Q: What does r2SCAN+rVV10 give for initially bare wurtzite ZnO(10$\bar{1}$0) after substituting 2 Cl for each of 3.0 O per nm² (simulation cell with a 1.34 nm² cross-section parallel to the surface) (remark: a rebuilt layer, which a real surface needn't reach; from a provisional projection)?
A: The arithmetic mean of the Cl-Zn ICOHP over added Cl atoms bonded to 2 Zn is -1.79 eV and the mean ICOBI per Cl–Zn bond, added Cl with 2 Zn neighbours is 0.26.